Computed values

In the lab, Al2O3 (phase not stated) shows a mean surface energy of 0.905 J/m² (face). With rigid-ion Morse (force field), we obtain for θ-Al2O3(001) (d_slab = 5.4 Å) a specific surface energy of 1.9 J/m2.
With vdW-DF2, we obtain for the (001) surface of HfPtSi (Pnma) (11.2 Å film) (remark: doubtful: it includes the strain energy of another functional's geometry) a specific surface energy of 1.8 J/m2.